DFT results

According to DFT-r2SCAN, BNdPt3 (space group P4mm) has an electron occupation of the 5d subshell per neodymium atom of 2.1, an occupied Nd 5d band center relative to the Fermi level of -3.81 eV, an electron occupation of the 5d subshell per platinum atom of 8.9, an occupied Pt 5d band center relative to the Fermi level of -3.83 eV, an electron occupation of the 2p subshell per boron atom of 2.5 and an occupied B 2p band center relative to the Fermi level of -4.69 eV. At the DFT-r2SCAN level, AgCa5Pt2 (space group I4/mcm) shows an electron occupation of the 5d subshell per platinum atom of 9.5, an occupied Pt 5d band center relative to the Fermi level of -3.08 eV, an electron occupation of the 4d subshell per silver atom of 9.9 and an occupied Ag 4d band center relative to the Fermi level of -4.86 eV. At the DFT-r2SCAN level, SrCaMgGa (space group F-43m) shows an electron occupation of the 4s subshell per gallium atom of 1.7, an occupied Ga 4s band center relative to the Fermi level of -5.62 eV, an electron occupation of the 4p subshell per gallium atom of 3.5 and an occupied Ga 4p band center relative to the Fermi level of -1.11 eV. According to DFT-r2SCAN, La2O13P4 (space group C2/c) has an electron occupation of the 2p subshell per oxygen atom of 4.9 and an occupied O 2p band centre relative to the VBM of -2.77 eV.